crystal & space group & case & theory & result \\
\hline
orthorhombic beryllium silicon nitride & Pna21 & interstitial F atom (F_i) & r²SCAN, against HSE06's band edges & donor level below the CBM 4.55 eV; E_A − E_V 2.40 eV; deepest defect energy level (above the VBM or below the CBM, whichever is closer) 2.40 eV \\
orthorhombic WO2 (tungsten dioxide) & Pbcn & - & r²SCAN+U & bulk modulus K 243 GPa \\
monoclinic Ta2VC3 & C2/m & - & r²SCAN & shear modulus μ 220 GPa; Young's modulus of elasticity 528 GPa \\
hexagonal AcNi5 & P6/mmm & - & r²SCAN & net spin moment 0.30 μB/atom \\
monoclinic Na2Ba2(O2)3 & C2/m & - & HSE & theoretical E_gap 4.36 eV \\
cubic MgAuCd & F-43m & (210) surface & GGA-PBEsol & surface energy 0.78 J/m² \\
hexagonal ZrNiGe & P-62m & - & r²SCAN+rVV10 & density 7.98 g cm⁻³; energy above the convex hull of competing phases 86 meV per atom; cohesive energy E_c 5.75 eV/atom; total DOS at the Fermi energy 0.51 per eV per atom \\
Ti16Ge5N12 & R3m & - & r²SCAN & cell volume per atom 11.3 Å³ per atom \\
orthorhombic Ba2SrLa5Ga12 & Pmm2 & - & r²SCAN+rVV10 & E_f -0.69 eV/atom \\
orthorhombic HfMnSi & Pnma & (013) surface & r²SCAN & surface energy 2.25 J/m² \\
cubic Ac4C9 & I-43d & - & HSE & theoretical minimum vertical gap between the valence and conduction bands 1.01 eV \\
tetragonal CaZn2Sc11S10 & P4/nmm & - & r²SCAN & net spin moment 0.00 μB/atom \\
cubic MgO2 (magnesium peroxide) & Pa-3 & (100) surface & r²SCAN & surface energy 1.04 J/m² \\
ScSnO2 & R-3m & - & r²SCAN & E_f -2.64 eV/atom \\
trigonal AgPd3Hf4Ti8S24 & P-31m & - & r²SCAN & theoretical E_gap 0.00 eV \\
cubic Ni3S4 (trinickel tetrasulfide) & Fd-3m & - & r²SCAN & net spin moment 0.04 μB/atom \\